Calculated properties

| Crystal | Space group | Case | Method | Remark | Result |
|---|---|---|---|---|---|
| I1 Nb1 O2 | Pnma | - | r2SCAN with spin–orbit coupling | The undoped crystal's own electrons and holes change the coefficient by 10 μV/K or more up to 10¹⁸ per cm³ at 900 K, and the second set's often at heavier doping and lower temperature too. Those values hang on the gap, and on giving electrons and holes the same relaxation time. r2SCAN usually makes a gap too narrow. HSE06 gives these bands a gap of 1.67 eV | Seebeck tensor component S$_{bb}$ at 600 K without doping -445 μV K⁻¹; Seebeck tensor component S$_{bb}$ at 900 K without doping -280 μV K⁻¹ |
| Zn3As2O6 | P21/c | at 600 K | r2SCAN | - | phonon frequency at which cumulative κ$_{lat}$ reaches 50% of the total 35 cm^-1; phonon frequency at which cumulative κ$_{lat}$ reaches 90% of the total 114 cm^-1 |
| ZrTiO4 | P21212 | - | r2SCAN | signs depend on the cell's orientation | electro-optical coefficient r52 -11.7 pm/V; electro-optical coefficient r41 -10.8 pm/V; electro-optical coefficient r63 -0.85 pm/V |
| Ba3Sc4O9 | R-3 | holes | HSE06 with spin–orbit coupling | - | Seebeck coefficient α for a doping density of 1e+18/cm³ at 300 K 569 μV K⁻¹; Seebeck coefficient α for a doping density of 1e+19/cm³ at 300 K 373 μV K⁻¹; Seebeck coefficient α for a doping density of 1e+20/cm³ at 300 K 196 μV K⁻¹; Seebeck coefficient α for a doping density of 1e+21/cm³ at 300 K 108 μV K⁻¹ |
| CdBeTe2 | Pmc21 | - | r2SCAN+rVV10 and r2SCAN | signs depend on the cell's orientation | e$_{15}$ -0.04 C m⁻²; e$_{24}$ -0.05 C m⁻²; e$_{31}$ -0.04 C m⁻²; e$_{32}$ -0.06 C m⁻²; e$_{33}$ -0.02 C m⁻² |
| Ba2 N3 Nb1 | C2/c | - | r2SCAN | - | barium phonon band centre 93 cm^-1; niobium phonon band centre 266 cm^-1; nitrogen phonon band centre 411 cm^-1 |
| Ga1 Ru1 U1 | P$\bar{6}$2m | - | r2SCAN | - | maximum phonon frequency 257 cm^-1; average phonon frequency ⟨ω⟩ 121 cm^-1; Debye temperature from the mean phonon frequency 233 K; largest gap in the vibrational density of states (VDOS) 23 cm^-1; phonon zero-point energy E$_{ZP}$ 22.6 meV per atom; heat capacity per unit mass at constant volume and 298 K 0.177 kJ/(kg K) |
| Cs1 F5 Te1 | Pnma | - | r2SCAN | - | root-mean-square displacement of Cs along one axis at 298 K 0.188 Å; root-mean-square displacement of Te along one axis at 298 K 0.160 Å; root-mean-square displacement of F along one axis at 298 K 0.211 Å |
| 4M-YSeF | - | T = 300 K | r2SCAN | - | lattice heat conductivity 2.7 W/m·K; lattice thermal conductivity without isotope scattering 2.7 W/m·K; lattice thermal conductivity κ$_L$ for 100 nm grains 2.0 W/m·K; phonon thermal diffusivity 1.5 mm²/s; isochoric heat capacity per unit volume 1.77 MJ/(m³ K); heat-capacity-weighted relative anharmonic linewidth (% of phonon frequency) 3.6 |
| Ag1 S1 Sc1 Se2 Sr1 | Cmcm | - | r2SCAN | - | vib. free energy (50 K) 25 meV per atom; vib. free energy (100 K) 20 meV per atom; vib. free energy (200 K) -4 meV per atom; vib. free energy (298 K) -39 meV per atom; vib. free energy (600 K) -189 meV per atom; vib. free energy (1000 K) -448 meV per atom |
| Bi1 Mg1 Sb1 Sr2 | Cmc2$_1$ | - | r2SCAN+rVV10 | - | average on-site IFC (Sr) 59 N/m; average on-site IFC (Mg) 66 N/m; average on-site IFC (Bi) 77 N/m; average on-site IFC (Sb) 81 N/m |
| YSc2N3 | P-3m1 | holes | HSE06 with spin–orbit coupling | - | Seebeck coefficient α for a doping density of 1e+18/cm³ at 900 K 489 μV K⁻¹; Seebeck coefficient α for a doping density of 1e+19/cm³ at 900 K 448 μV K⁻¹; Seebeck coefficient α for a doping density of 1e+20/cm³ at 900 K 258 μV K⁻¹; Seebeck coefficient α for a doping density of 1e+21/cm³ at 900 K 102 μV K⁻¹ |
| ordered In$_{0.25}$Al$_{0.75}$As | P$\bar{4}$3m | - | r2SCAN with spin–orbit coupling | - | Seebeck coefficient at zero doping and 900 K with 1/τ(E) ∝ DOS(E) -462 μV K⁻¹ |
| Ge1 In1 S4 Y1 | P2$_1$ | - | r2SCAN and r2SCAN+rVV10 | - | high-frequency dielectric constant 6.56; vibrational part of the static dielectric constant 12.3; optical refractive index 2.56; double refraction 0.161; reflectance in the transparent region below the gap 0.192; α$_{el}$ 26.5 Å³ per formula unit |
| SrYCuSe2S | Cmcm | holes | r2SCAN with spin–orbit coupling | - | Seebeck coefficient α for a doping density of 1e+18/cm³ at 900 K 706 μV K⁻¹; Seebeck coefficient α for a doping density of 1e+19/cm³ at 900 K 511 μV K⁻¹; Seebeck coefficient α for a doping density of 1e+20/cm³ at 900 K 318 μV K⁻¹; Seebeck coefficient α for a doping density of 1e+21/cm³ at 900 K 151 μV K⁻¹ |
| Al3 Ge2 Ni1 Y3 | P$\bar{6}$2m | - | r2SCAN | - | u$_{rms}$,∥c(Ge, 298 K) 0.067 Å; Ge RMS displacement ⊥ c at 298 K 0.080 Å |